DFT results

- rhombohedral Sb4Se3 (R-3m, No. 166), -2% axial strain in the [1-100] direction: r2SCAN+D3(BJ) mean transverse strain 0.848 %